According to r2SCAN+U, orthorhombic KTiF$_{4}$ [Cmcm] has a mass per unit volume of 2.85 g cm⁻³ and an E$_{compound}$ − E$_{competing}$ phases of -18 meV atom⁻¹.
According to r2SCAN, cubic AcPdBi [F-43m] has a mass per unit volume of 10.00 g cm⁻³, a cohesive energy E$_{c}$ of 4.34 eV atom⁻¹ and a N(E$_{F}$) of 0.002 per eV per atom.
According to r2SCAN, rhombohedral Li$_{6}$Mg$_{4}$O$_{7}$ [R-3m] has a mass per unit volume of 2.88 g cm⁻³, an E$_{compound}$ − E$_{competing}$ phases of 29 meV atom⁻¹ and a cohesive energy E$_{c}$ of 4.55 eV atom⁻¹.
In experiments on YN (Fm-3m), the density is 5.9 g/cm³ (cubic, theoretical (fully dense) density). According to r2SCAN, rock-salt yttrium nitride has a mass per unit volume of 5.82 g cm⁻³ and an E$_{compound}$ − E$_{competing}$ phases of -1954 meV atom⁻¹.